slab of gold on platinum (111) subjected to −1.5 percent strain | Our DFT code (PBE) | ε$_{d}$ − E$_{F}$: -3.39 eV | minimum exchange energy with the second layer: 0.27 eV | overpotential for oxygen electroreduction: 0.790 V | electrochemical dissolution potential: 1.57 V
iridium (111) held at 100 °C | Our DFT code (PBE) | ε$_{d}$ − E$_{F}$: -2.40 eV | minimum exchange energy with the second layer: 0.00 eV | E$_{ads}$,CO: -1.93 eV | M–CO stretching frequency of atop CO: 524 cm⁻¹ | C–O stretching frequency of atop CO: 2048 cm⁻¹
Au3Pt/Re(0001) at +0.5% strain, 400 °C | Our DFT code (PBE) | ε$_{d}$ − E$_{F}$: -3.89 eV | minimum exchange energy with the second layer: 0.57 eV | E$_{ads}$,CO: -1.32 eV | M–CO stretching frequency of atop CO: 444 cm⁻¹ | C–O stretching frequency of atop CO: 2053 cm⁻¹
Ag$_{3}$Pd layer on the (111) face of palladium held at 0 °C | VASP (RPBE) | ε$_{d}$ − E$_{F}$: -3.47 eV | minimum exchange energy with the second layer: 0.11 eV | E$_{ads}$,CO: -1.21 eV | M–CO stretching frequency of atop CO: 435 cm⁻¹ | CO surface coverage: 0.25 ML
Pt/Re/Ru(0001) under −1.5% strain at 200 °C | VASP (RPBE) | ε$_{d}$ − E$_{F}$: -2.80 eV | minimum exchange energy with the second layer: 0.93 eV | C–O stretching frequency of atop CO: 2069 cm⁻¹ | temperature for thermal desorption: 262 K
Ir(111) covered with a layer of Rh$_{3}$Ru | Our DFT code (PBE) | ε$_{d}$ − E$_{F}$: -2.06 eV | minimum exchange energy with the second layer: -0.33 eV | overpotential for oxygen electroreduction: 1.60 V | hydrogen overvoltage: 0.31 V
Ag$_{3}$Pt/Re/Pd(111) under +2% strain at 50 °C | Our DFT code (PBE) | ε$_{d}$ − E$_{F}$: -4.22 eV | minimum exchange energy with the second layer: 0.34 eV | E$_{ads}$,CO: -1.80 eV | M–CO stretching frequency of atop CO: 463 cm⁻¹ | C–O stretching frequency of atop CO: 2021 cm⁻¹
Ag$_{3}$Pd-covered Ag(111) subjected to −1% strain at T = 200 °C | Our DFT code (PBE) | ε$_{d}$ − E$_{F}$: -3.89 eV | minimum exchange energy with the second layer: -0.29 eV | M–CO stretching frequency of atop CO: 419 cm⁻¹ | CO surface coverage: 0.19 ML
Au on Ir(111) | RPBE | ε$_{d}$ − E$_{F}$: -3.75 eV | minimum exchange energy with the second layer: 1.44 eV | deviation of OH above the scaling line: 0.04 eV
Pd on Ir(111) | VASP (RPBE) | ε$_{d}$ − E$_{F}$: -2.02 eV | minimum exchange energy with the second layer: 0.57 eV | deviation of OH above the scaling line: 0.05 eV | overpotential for oxygen electroreduction: 0.709 V | hydrogen overvoltage: 0.01 V
Pt(111) covered with a layer of Pd$_{3}$Cu | VASP (RPBE) | ε$_{d}$ − E$_{F}$: -1.60 eV | minimum exchange energy with the second layer: -0.32 eV | deviation of OH above the scaling line: -0.09 eV | overpotential for oxygen electroreduction: 1.06 V
Pd(111) surface under −1% strain at 200 °C | VASP (RPBE) | ε$_{d}$ − E$_{F}$: -1.57 eV | minimum exchange energy with the second layer: 0.00 eV | M–CO stretching frequency of atop CO: 443 cm⁻¹ | temperature for thermal desorption: 495 K
Au(111) surface under −2% strain | Our DFT code (PBE) | ε$_{d}$ − E$_{F}$: -3.47 eV | minimum exchange energy with the second layer: 0.00 eV | deviation of OH above the scaling line: 0.21 eV | overpotential for oxygen electroreduction: 0.960 V
Pt/Cu/Rh(111) at +2% strain | Our DFT code (PBE) | ε$_{d}$ − E$_{F}$: -2.32 eV | minimum exchange energy with the second layer: 0.12 eV | deviation of OH above the scaling line: 0.45 eV | overpotential for oxygen electroreduction: 0.393 V | hydrogen overvoltage: 0.15 V
Pt/Re/Os(0001) under −0.6% strain at 170 °C | VASP (RPBE) | ε$_{d}$ − E$_{F}$: -2.75 eV | minimum exchange energy with the second layer: 1.09 eV | E$_{ads}$,CO: -0.953 eV | M–CO stretching frequency of atop CO: 447 cm⁻¹ | C–O stretching frequency of atop CO: 2070 cm⁻¹
Pt$_{3}$Au/Ir/Ru(0001) under −1% strain at 150 °C | Our DFT code (PBE) | ε$_{d}$ − E$_{F}$: -2.59 eV | minimum exchange energy with the second layer: 1.00 eV | E$_{ads}$,CO: -1.28 eV | M–CO stretching frequency of atop CO: 487 cm⁻¹
Pd3Ni/Rh/Pt(111) at +2% strain | Our DFT code (PBE) | ε$_{d}$ − E$_{F}$: -1.99 eV
Pd$_{3}$Au layer on the (111) face of palladium held at 200 °C | Our DFT code (PBE) | ε$_{d}$ − E$_{F}$: -1.80 eV | minimum exchange energy with the second layer: 0.38 eV | M–CO stretching frequency of atop CO: 448 cm⁻¹ | temperature for thermal desorption: 564 K
Pd$_{3}$Rh-covered Rh(111) subjected to +2% strain at T = 200 °C | RPBE | ε$_{d}$ − E$_{F}$: -2.09 eV | minimum exchange energy with the second layer: 0.59 eV | E$_{ads}$,CO: -1.66 eV
Rh/Ir(111) at −1% strain | VASP (RPBE) | ε$_{d}$ − E$_{F}$: -1.85 eV | minimum exchange energy with the second layer: -0.04 eV | deviation of OH above the scaling line: -0.04 eV | overpotential for oxygen electroreduction: 1.22 V
Ru(0001) covered with a layer of Pd$_{3}$Au | RPBE | ε$_{d}$ − E$_{F}$: -2.19 eV | minimum exchange energy with the second layer: 1.71 eV | deviation of OH above the scaling line: 0.09 eV
Pt$_{3}$Pd-covered Rh(111) subjected to +0.8% strain at T = 90 °C | VASP (RPBE) | ε$_{d}$ − E$_{F}$: -2.27 eV | minimum exchange energy with the second layer: 0.33 eV | M–CO stretching frequency of atop CO: 479 cm⁻¹ | temperature for thermal desorption: 332 K | CO surface coverage: 0.25 ML
−0.5%-strained Rh/Ru(0001) at 180 °C | RPBE | ε$_{d}$ − E$_{F}$: -1.88 eV | minimum exchange energy with the second layer: 0.41 eV | E$_{ads}$,CO: -1.51 eV
Au/Pd(111) at +1% strain | VASP (RPBE) | ε$_{d}$ − E$_{F}$: -2.99 eV | minimum exchange energy with the second layer: 0.16 eV | deviation of OH above the scaling line: 0.18 eV | overpotential for oxygen electroreduction: 0.829 V